First-principles data

1. amorphous Ga-Zn mixed oxide with a molar Ga-to-Zn ratio of 2:1, Ga atom (with a share of the trapped electrons; neighbours O at 1.87, 1.92 and 1.98 Å; nearest metal Ga at 2.56 Å; 1.45 Å from the defect) at an O vacancy (charge 0; the missing O was bonded to 2 Ga and 1 Zn; nearest metals Ga at 1.4 Å, Ga at 1.6 Å, Zn at 2.4 Å, Ga at 3.1 Å and Ga at 3.3 Å): LAK on r2SCAN geometries (remark: such values missed their lab check; a learned potential made the glass) quadrupole interaction constant C_Q of the ⁷¹Ga nucleus -15.3 MHz, EFG asymmetry parameter η 0.46
2. amorphous In-Ga-Zn oxide (In:Ga:Zn = 3:2:1), Ga atom (bonded to 4 O; 3.13 Å from the defect) at an O vacancy with one H 2.9 Å away (charge -1; as H on metal; the missing O was bonded to 1 In, 1 Ga and 2 Zn; the metals nearest to the vacant site are Ga at 1.7 Å, In at 1.9 Å, Zn at 2.2 Å, Zn at 2.3 Å and In at 3.6 Å): DFT-r2SCAN (remark: such values missed their lab check; a learned potential made the glass; it may ionize in a larger cell; metals trap two of the electrons, and in HSE06 such forms are almost never as stable as charge +1; the sign means little, as η is near 1) quadrupole interaction constant C_Q of the ⁷¹Ga nucleus 15.4 MHz, EFG asymmetry parameter η 0.91
3. amorphous Ga2O3, Ga atom (bonded to 4 O; 3.94 Å from the defect) at interstitial H (charge -1; as a hydroxyl; nearest metals Ga at 2.4 Å, Ga at 2.5 Å, Ga at 2.7 Å, Ga at 2.9 Å and Ga at 3.2 Å): LAK on r2SCAN geometries (remark: such values missed their lab check; a learned potential made the glass; metals trap two of the electrons; includes a lasting rearrangement of the glass) quadrupole interaction constant C_Q of the ⁷¹Ga nucleus 27.4 MHz
4. a-InGaZnO$_{4}$ (cooling rate 3 K/ps), Ga atom (bonded to 4 O; 3.36 Å from the defect) at an O vacancy holding one H (charge -1; as H on metal; the missing O was bonded to 1 In, 1 Ga and 1 Zn; nearest metals Zn at 1.7 Å, In at 2.0 Å, Ga at 2.6 Å, Ga at 3.4 Å and Ga at 3.6 Å): HSE06 on r2SCAN geometries (remark: such values missed their lab check; a learned potential made the glass; metals trap two of the electrons, and in HSE06 such forms are almost never as stable as charge +1) quadrupole interaction constant C_Q of the ⁷¹Ga nucleus 19.3 MHz
5. amorphous In-Ga-Zn oxide (In:Ga:Zn = 1:4:1), Ga atom (bonded to 4 O and 1 H; to 5 O without the defect; 1.77 Å from the defect) at an O vacancy holding two H (charge 0; as two H on metals; the missing O was bonded to 1 In, 1 Ga and 1 Zn; nearest metals Zn at 2.1 Å, Ga at 2.2 Å, In at 2.6 Å, Ga at 2.8 Å and Zn at 3.1 Å): LAK on r2SCAN geometries (remark: such values missed their lab check; a learned potential made the glass) quadrupole interaction constant C_Q of the ⁷¹Ga nucleus 11.2 MHz
6. In-Ga-Zn oxide (amorphous, 1:3:6 metal atomic ratio), Ga atom (bonded to 4 O at 1.81 to 1.86 Å), pristine structure from quench run 7: r2SCAN with semicore states (remark: such values missed their lab check; a learned potential made the glass) quadrupole interaction constant C_Q of the ⁷¹Ga nucleus -14.2 MHz
7. amorphous In-Ga mixed oxide with a molar In-to-Ga ratio of 1:5, Ga atom (bonded to 4 O; 3.02 Å from the defect) at an O vacancy holding one H (charge -1; as H on metal; the missing O was bonded to 3 Ga; nearest metals Ga at 1.7 Å, Ga at 1.8 Å, Ga at 2.2 Å, In at 3.2 Å and Ga at 3.4 Å): LAK on r2SCAN geometries (remark: such values missed their lab check; a learned potential made the glass; metals trap two of the electrons, and in HSE06 such forms are almost never as stable as charge +1) quadrupole interaction constant C_Q of the ⁷¹Ga nucleus 14.9 MHz
8. amorphous In-Ga oxide (In:Ga = 1:2), Ga atom (bonded to 4 O; 3.89 Å from the defect) at an O vacancy (charge 0; the missing O was bonded to 1 In and 2 Ga; nearest metals Ga at 1.6 Å, In at 1.7 Å, Ga at 1.9 Å, Ga at 3.0 Å and Ga at 3.4 Å): HSE06 on r2SCAN geometries (remark: such values missed their lab check; a learned potential made the glass; the sign means little, as η is near 1) quadrupole interaction constant C_Q of the ⁷¹Ga nucleus -16.2 MHz
9. amorphous In-Ga-Zn oxide (In:Ga:Zn = 1:2:1), Ga atom (bonded to 4 O at 1.81 to 1.89 Å), defect-free, quenched sample 6: r2SCAN with semicore states (remark: such values missed their lab check; a learned potential made the glass) quadrupole interaction constant C_Q of the ⁷¹Ga nucleus 16.0 MHz
10. amorphous Ga-Zn oxide (Ga:Zn = 5:1), Ga atom (bonded to 4 O; 3.00 Å from the defect) at an O vacancy (charge +2; the missing O was bonded to 3 Ga; nearest metals Ga at 2.3 Å, Ga at 2.3 Å, Ga at 2.9 Å, Ga at 3.0 Å and Zn at 3.3 Å): DFT-r2SCAN (remark: such values missed their lab check; a learned potential made the glass; includes a lasting rearrangement of the glass) quadrupole interaction constant C_Q of the ⁷¹Ga nucleus -16.0 MHz, EFG asymmetry parameter η 0.81
11. amorphous In-Ga-Zn oxide (In:Ga:Zn = 2:3:1), Ga atom (bonded to 4 O; 3.80 Å from the defect) at an O vacancy with one H 2.0 Å away (charge -1; as H on metal; the missing O was bonded to 1 In and 2 Ga; the metals nearest to the vacant site are In at 1.5 Å, Ga at 2.0 Å, Ga at 2.6 Å, Zn at 3.3 Å and Ga at 3.4 Å): HSE06 on r2SCAN geometries (remark: such values missed their lab check; a learned potential made the glass; it may ionize in a larger cell; metals trap two of the electrons, and in HSE06 such forms are almost never as stable as charge +1) quadrupole interaction constant C_Q of the ⁷¹Ga nucleus 29.1 MHz
12. amorphous In-Ga mixed oxide with a molar In-to-Ga ratio of 1:1, Ga atom (bonded to 4 O; to 5 O without the defect; 2.23 Å from the defect) at an O vacancy (charge +2; the missing O was bonded to 1 In and 3 Ga; nearest metals Ga at 2.2 Å, Ga at 2.3 Å, Ga at 2.3 Å, In at 2.7 Å and Ga at 3.0 Å): HSE06 on r2SCAN geometries (remark: such values missed their lab check; a learned potential made the glass) quadrupole interaction constant C_Q of the ⁷¹Ga nucleus -16.5 MHz
13. amorphous In-Ga mixed oxide with a molar In-to-Ga ratio of 2:1, Ga atom (bonded to 4 O; 3.98 Å from the defect) at an O vacancy (charge +2; the missing O was bonded to 4 In; nearest metals In at 2.3 Å, In at 2.3 Å, In at 2.5 Å, In at 2.7 Å and Ga at 3.8 Å): DFT-r2SCAN (remark: such values missed their lab check; a learned potential made the glass) quadrupole interaction constant C_Q of the ⁷¹Ga nucleus -15.5 MHz, EFG asymmetry parameter η 0.62
14. amorphous Ga-Zn mixed oxide with a molar Ga-to-Zn ratio of 1:1, Ga atom (bonded to 5 O at 1.87 to 2.32 Å), pristine structure from quench run 5: LAK on r2SCAN geometries (remark: such values missed their lab check; a learned potential made the glass) quadrupole interaction constant C_Q of the ⁷¹Ga nucleus 12.7 MHz
15. In-Ga-Zn oxide (amorphous, 3:1:1 metal atomic ratio), Ga atom (bonded to 4 O; 3.35 Å from the defect) at interstitial H (charge -1; as H on metal; nearest metals In at 1.8 Å, In at 1.9 Å, In at 3.1 Å, In at 3.3 Å and Ga at 3.4 Å): LAK on r2SCAN geometries (remark: such values missed their lab check; a learned potential made the glass; usually not the lowest form at this charge) quadrupole interaction constant C_Q of the ⁷¹Ga nucleus 12.8 MHz
16. amorphous In-Ga-Zn oxide (In:Ga:Zn = 5:1:3), Ga atom (bonded to 5 O; 3.53 Å from the defect) at an O vacancy holding one H (charge +1; as H on metal; the missing O was bonded to 2 In and 2 Zn; nearest metals In at 1.9 Å, Zn at 2.0 Å, Zn at 2.4 Å, In at 2.6 Å and Ga at 3.5 Å): DFT-r2SCAN (remark: such values missed their lab check; a learned potential made the glass; the sign means little, as η is near 1) quadrupole interaction constant C_Q of the ⁷¹Ga nucleus -11.9 MHz, EFG asymmetry parameter η 0.97
17. In-Ga-Zn oxide (amorphous, 5:1:6 metal atomic ratio), Ga atom (neighbours O at 1.85, 1.86 and 1.93 Å; H at 1.58 Å; nearest metal In at 3.05 Å; 1.58 Å from the defect) at an O vacancy holding one H (charge +1; as H on metal; the missing O was bonded to 2 In and 1 Ga; nearest metals Ga at 1.8 Å, In at 2.5 Å, In at 2.5 Å, Zn at 3.2 Å and In at 3.6 Å): HSE06 on r2SCAN geometries (remark: such values missed their lab check; a learned potential made the glass) quadrupole interaction constant C_Q of the ⁷¹Ga nucleus -20.8 MHz, EFG asymmetry parameter η 0.78
18. amorphous Ga-Zn mixed oxide with a molar Ga-to-Zn ratio of 1:5, Ga atom (bonded to 4 O; 2.96 Å from the defect) at interstitial H (charge -1; as H on metal; nearest metals Zn at 1.6 Å, Ga at 2.6 Å, Zn at 2.7 Å, Zn at 3.0 Å and Ga at 3.0 Å): LAK on r2SCAN geometries (remark: such values missed their lab check; a learned potential made the glass; usually not the lowest form at this charge; includes a lasting rearrangement of the glass; the sign means little, as η is near 1) quadrupole interaction constant C_Q of the ⁷¹Ga nucleus 11.3 MHz